First-principles data

amorphous Ga-Zn-O with Ga:Zn = 1:2, Zn atom (bonded to 5 O; to 4 O without the defect; 2.71 Å from the defect) at interstitial H (charge +1; as a hydroxyl; nearest metals Ga at 2.4 Å, Zn at 2.5 Å, Zn at 2.5 Å, Zn at 2.7 Å and Zn at 2.7 Å) / r²SCAN (remark: not checked against measurements; a learned potential made the glass; includes a lasting rearrangement of the glass; without the cell's charged background, about 0.2 eV higher per unit of positive charge; with the core hole its sign may differ) / initial-state chemical shift of the Zn 1s binding energy from its mean in the defect-free film 0.32 eV / initial-state Zn 1s core-level binding energy shift relative to the same atom in the defect-free structure -0.11 eV
amorphous Ga-Zn-O with Ga:Zn = 1:1, Zn atom (bonded to 4 O; 3.61 Å from the defect) at interstitial H (charge -1; as H on metal; nearest metals Zn at 1.7 Å, Zn at 1.8 Å, Zn at 2.3 Å, Zn at 2.4 Å and Zn at 2.7 Å) / r²SCAN (remark: not checked against measurements; a learned potential made the glass; usually not the lowest form at this charge; includes a lasting rearrangement of the glass; without the cell's charged background, about 0.2 eV higher per unit of positive charge; with the core hole its sign may differ) / initial-state chemical shift of the Zn 1s binding energy from its mean in the defect-free film -0.01 eV / initial-state Zn 1s core-level binding energy shift relative to the same atom in the defect-free structure -0.06 eV
amorphous In-Zn-O with In:Zn = 1:2, Zn atom (bonded to 4 O; 2.50 Å from the defect) at interstitial H (charge -1; as a hydroxyl; nearest metals Zn at 2.4 Å, Zn at 2.5 Å, Zn at 2.5 Å, Zn at 2.5 Å and In at 3.1 Å) / r²SCAN (remark: not checked against measurements; a learned potential made the glass; it may ionize in a larger cell; metals trap two of the electrons, and in HSE06 such forms are almost never as stable as charge +1; includes a lasting rearrangement of the glass; without the cell's charged background, about 0.2 eV higher per unit of positive charge; with the core hole its sign may differ) / initial-state chemical shift of the Zn 1s binding energy from its mean in the defect-free film 0.20 eV / initial-state Zn 1s core-level binding energy shift relative to the same atom in the defect-free structure 0.14 eV
amorphous In-Zn-O with In:Zn = 1:5, Zn atom (bonded to 3 O; to 4 O without the defect; 1.73 Å from the defect) at an O vacancy (charge 0; the missing O was bonded to 4 Zn; nearest metals Zn at 1.6 Å, Zn at 1.7 Å, Zn at 1.8 Å, Zn at 2.0 Å and Zn at 3.4 Å) / r²SCAN (remark: not checked against measurements; a learned potential made the glass; with the core hole its sign may differ) / initial-state chemical shift of the Zn 1s binding energy from its mean in the defect-free film 0.62 eV / initial-state Zn 1s core-level binding energy shift relative to the same atom in the defect-free structure 0.96 eV